First-principles data

Within r2SCAN+rVV10, a shorted capacitor of tetragonal (P4mm) PbTiO3 (001) between SrO-ended SrRuO3(001) electrodes (17 cation planes thick, ending in TiO2, cubic perovskite SrRuO3 strained to fit the film, abrupt single-domain model, with Hf in place of all the outermost cations at its top interface, polarized toward the top interface, planes counted from the interface that the polarization points away from) (remark: not checked against measurements) is found to have a local cation–anion polar displacement normal to the interface at cation plane 7 of 0.22 angstrom, a local cation–anion polar displacement normal to the interface at cation plane 8 of 0.26 angstrom, a local cation–anion polar displacement normal to the interface at cation plane 9 of 0.22 angstrom, a local cation–anion polar displacement normal to the interface at cation plane 10 of 0.26 angstrom, a local cation–anion polar displacement normal to the interface at cation plane 11 of 0.22 angstrom and a local cation–anion polar displacement normal to the interface at cation plane 12 of 0.26 angstrom.